Task: estimate the r2SCAN on r2SCAN+rVV10 geometries result for a surface Al atom (bonded to 3 O, and to Cl of the adsorbate; 0.2 Å below the adsorbate-free surface's top heavy atom) beside intact adsorbed SiMe3Cl on clean amorphous Al<sub>2</sub>O<sub>3</sub> (0.90 nm⁻² coverage) (remark: one small patch, and a learned potential made the glass; at best metastable, as a reacted form is lower).
Answer: initial-state Bader charge of Al (no core hole) 2.46 e and net Bader charge of the core-ionized aluminum atom, core-hole charge included 2.86 e

Task: estimate the r2SCAN result for the S<sub>N</sub>–Ge<sub>Al</sub> pair in wurtzite aluminum nitride (P6<sub>3</sub>mc) (charge -2, atom: Al with 3 N at 1.85 to 1.88 Å and 1 S at 2.22 Å, 2.2 Å from the defect).
Answer: ground-state partial charge on aluminum from Bader analysis 2.38 e and Δq<sub>Bader</sub>(Al) relative to the pristine bulk -0.03 e